{"formula": "Ru", "sg": "P63/mmc", "case": "hop of a single Sn impurity into an adjacent Ru vacancy, jump distance 2.64 Å, fractional displacement (0.33, 0.67, 0.5)", "xc": "LAK + a wind-force scattering model", "remark": "the same calculation in r2SCAN missed its lab check; its sign is often wrong in transition metals", "wind effective valence times resistivity, K, with the current parallel to the atomic jump (negative sign for a wind force along the electron flow) [micro-ohm cm]": 92}